Computed values

- LaLi<sub>3</sub>Al<sub>2</sub> (P6/mmm): vdW-DF-cx (remark: doubtful: the cell is unstable against strain in DFT) stiffness matrix element C11 16.60 GPa, stiffness matrix element C12 80.20 GPa, stiffness matrix element C13 14.00 GPa, stiffness matrix element C33 70.14 GPa, stiffness matrix element C44 28.21 GPa